compound & space group & system & theory & remark & result \\
\hline
FeN4 & P-1 & (110) surface, 5.3 Å film & DFT (PBEsol) & - & WF 5.59 eV \\
SnPb$_{2}$SeTe$_{2}$ & P3m1 & neutral tellurium self-interstitial ($\mathrm{Te_{i}}$), pure-element reservoirs, 24-atom supercell & DFT (PBEsol) & - & defect formation energy 2.57 eV \\
Ge$_{3}$Te$_{4}$ & R$\bar{3}$m & - & DFT-LDA & - & elastic stiffness coefficient c$_{44}$ 11.08 GPa; Voigt-Reuss-Hill Poisson ratio ν$_{VRH}$ 0.360 \\
ZnNi$_{2}$V (110) & P4/mmm & film thickness 7.2 Å & DFT (PBEsol) & - & calculated E$_{g}$ 0.00 eV \\
ZrHfS$_{3}$ & C2/m & - & DFT (PBEsol) & - & average DOS within approximately ±0.4 eV of the Fermi level 0.384 states/eV per atom \\
Pd$_{3}$La$_{2}$MgAs$_{4}$ & P$\bar{4}$m2 & - & optB88-vdW & - & average DOS within approximately ±0.4 eV of the Fermi level 0.344 states/eV per atom \\
Na$_{4}$BrI$_{3}$ & Pm$\bar{3}$m & substitutional tellurium impurity at the iodine site ($\mathrm{Te_{I}}$), substituted fraction x = 1/12 & MGGAC & - & cell spin magnetic moment 0.994 μB; maximum site-projected spin moment 0.439 μB \\
SnHf$_{2}$Se$_{6}$ & P$\bar{3}$1m & two-dimensional (2D) nanosheet, 1 layer thick & TASK & - & E$_{vac}$ − E$_{CBM}$ 5.30 eV \\
Cd$_{2}$OsC$_{6}$N$_{6}$ & P$\bar{3}$1m & neutral nitrogen vacancy ($\mathrm{V_{N}}$), 30 atoms/cell & PBEsol+SOC & - & cell spin magnetic moment 1.004 μB; maximum site-projected spin moment 0.213 μB; maximum absolute local orbital moment 0.008 μB \\
InRh$_{2}$Fe (110) & Fm$\bar{3}$m & film thickness 8.7 Å & hybrid DFT (HSE06) & - & net magnetic moment μ 1.16 μ_B/atom \\
SnCuAu$_{4}$Mg$_{2}$ & R$\bar{3}$m & neutral magnesium-on-tin antisite defect ($\mathrm{Mg_{Sn}}$), pure-element reservoirs, 32-atom supercell & r2SCAN+SOC & - & defect formation energy -1.22 eV \\
AlB2-type VB2 & P6/mmm & Lu substituting for V, 1 in 8 & DFT (PBEsol) & - & average DOS within approximately ±0.4 eV of the Fermi level 0.378 states/eV per atom \\
ZnPdAgSi$_{2}$ & C2 & - & DFT (r2SCAN) & - & ρ$_{calc}$ 6.621 g cm⁻³; mean nearest-neighbor separation 2.459 Å; average distance between Pd and its 9 nearest neighbours 2.628 Å; average distance between Ag and its 9 nearest neighbours 2.691 Å \\
LiNa$_{3}$Cs$_{2}$As$_{2}$ & Pm & neutral cesium vacancy ($\mathrm{V_{Cs}}$) (site 2 of 2), 32 atoms/cell & DFT (r2SCAN) & doubtful & cell spin magnetic moment 0.499 μB; maximum site-projected spin moment 0.082 μB \\
cotunnite PbCl2 & Pnma & (001) surface, 5.0 Å film & hybrid DFT (HSE06) & - & ionization potential 8.13 eV \\
SnMgGe$_{2}$O$_{6}$ & R3 & - & vdW-DF2 & - & atomic volume 14.2 Å³ per atom \\